Simulation summary

rev-vdW-DF2 run on MoOCl4 on Mo(321) with 5.4 preadsorbed Al atoms per nm², 1.11 nm² cell (remark: an adsorbed state may be short-lived; it may split as it lands) finished: Mo-O bond length within the adsorbate = 2.11 Å